CdCl$_3$Na [Pm$\bar{3}$m, #221] | DFT (PBEsol) | lowest optical-branch frequency at the BZ center (negative for an imaginary mode) -93.05 cm⁻¹